Computed values

formula & space group & system & method & remark & result \\
\hline
Mo$_{4}$GaGeC$_{2}$ & P$\bar{6}$m2, no. 187 & germanium-site zinc (Zn$_{\mathrm{Ge}}$), substitution level 1/4 & r2SCAN meta-GGA & - & average DOS within approximately ±0.4 eV of the Fermi level 0.523 states/eV per atom \\
(010)-oriented Pb$_{5}$SSe$_{2}$Te$_{2}$ surface & C2/m, no. 12 & 8.8 Å thick film & revTPSS & - & calculated minimum direct energy gap 1.243 eV \\
(11$\bar{2}$0)-oriented Ca$_{2}$AgAuAs$_{2}$ surface & P$\bar{6}$m2, no. 187 & 6.6 Å thick film & HSE06 hybrid DFT & - & VBM depth below vacuum 4.7 eV \\
hexagonal LiO & P63/mmc & Ti substituting for Li (site 2 of 2), 1 in 16 & DFT (PBEsol) & doubtful & energy of substitution -5.0 eV \\